Calculated properties

Within r2SCAN+U, CaCrLaMnO<sub>6</sub> [Pc, no. 7] is found to have a bulk modulus divided by modulus of rigidity of 1.83, a v<sub>l</sub> of 7.61 km/s, a transverse speed of sound of 4.28 km/s, a Debye velocity of 4.76 km/s, a Debye temperature T<sub>D</sub> of 636 K and a minimum lattice thermal conductivity κ<sub>min</sub> of 1.8 W/(m K).